First-principles data

At the RPBE on rescaled rev-vdW-DF2 geometries level, Br in place of one Si atom in the top plane of the Si-terminated PtSi(011) surface (axes b < a < c, Br relaxes off the site) (remark: the same calculation in rev-vdW-DF2 missed its lab check on pure metals; metastable, as the impurity lies lower away from the site) shows a formation energy of substitutional Br on the Si site relative to HBr(g) − 1/2 H$_2$(g) and Si(s) of -0.10 eV and a seg. energy (ref. like site at depth 5.1 Å, negative favors this site) of -3.75 eV. At the HSE06 level, an O atom (bonded to 3 Hf at 2.04 to 2.14 Å; 6.0 Å into the monoclinic HfO2 from the interface) in a stack of monoclinic HfO$_2$(001) film on an amorphous SiO$_2$ substrate (remark: one small model of the interface) shows a q_O (IAO, ground state) of -0.76 e. At the r²SCAN-D4//ωB97X-D3(BJ) level, the reactant complex of the gas-phase abstraction Al(CH3CH(CH3)O)(CH3)2 + CH3 → Al(CH3C(CH3)O)(CH3)2 + CH4 (spin multiplicity 2) (remark: not checked against measurements) shows an enthalpy relative to the separated reactants at 298 K of -29.7 kJ mol⁻¹. According to PBE0-D3(BJ)/SMD//B3LYP-D4, the aqueous cleavage of the Si-N bond of Si(OH)2-NH in the ring Si(OH)2NH(SiH2NH) (a cluster model of silicon nitride) by water (3 additional explicit water molecules, pure water, associative mechanism) (remark: this method missed its lab check; in ωB97M-V/SMD it lies below a neighboring minimum, so is no barrier from that side) has a Gibbs free energy of TS2 (Si–N bond cleavage with 3 H transfers) relative to the separated reactants at 25 °C of 28.9 kJ mol⁻¹. At the r2SCAN level, an O atom (bonded to 1 In and 2 Ga; to 1 In, 1 Ga and 1 Zn without the defect; 2.31 Å from the defect) at an O vacancy holding one H (charge -1; as H on metal; the missing O was bonded to 2 In and 2 Ga; nearest metals Ga at 2.1 Å, In at 2.4 Å, Ga at 2.4 Å, In at 2.8 Å and In at 3.2 Å) in non-crystalline InGaZnO$_4$ formed by cooling at 270 kelvin per picosecond (remark: such values missed their lab check; a learned potential made the glass; it may ionize in a larger cell; metals trap two of the electrons, and in HSE06 such forms are almost never as stable as charge +1; includes a lasting rearrangement of the glass) shows a ¹⁷O quadrupolar coupling constant C_Q of 5.39 MHz and an EFG asymmetry parameter η of 0.77. At the rev-vdW-DF2 level, COH(ads) → OH(ads) + C(ads) on mixed-terminated (Co/Si) CoSi(100) (remark: this method missed its lab check) shows an activation energy (E$_a$) relative to the adsorbed reactant state of 0.99 eV. At the CCSD(T)//ωB97X-D3(BJ) level, the gas-phase silylation Si(CH3)3(N(CH3)2) + SiH4 → CH3Si(CH3)2SiH3 + HN(CH3)2 (remark: not checked against measurements) shows a ΔH‡ (298 K, singlet path, vs. separated reactants) of 192.0 kJ mol⁻¹. At the r2SCAN level, Ru substituting for Ni at the Σ3 (111)[1-10] symmetric tilt grain boundary in CsCl-type NiAl (one solute atom per 0.57 nm²) (remark: not checked against measurements) shows a change in ideal work of separation per segregant atom, Rice-Wang thermodynamic model, segregant at its most favourable site on either fracture surface (negative if embrittling) of 0.01 eV, a solute-induced change in work of separation, with the solute at its most stable site on either fracture surface of 0.00 J m-2 and a fracture-surface segregation energy, lowest over the sites of both surfaces, relative to substitutional solute in bulk NiAl (negative = attractive) of -0.17 eV.